First-principles data

compound  symmetry  functional  remark  ΔE$_{f}$ [eV atom⁻¹]
Ta4WRu  P4/mmm  AM05  doubtful: it includes the strain energy of another functional's geometry  -0.22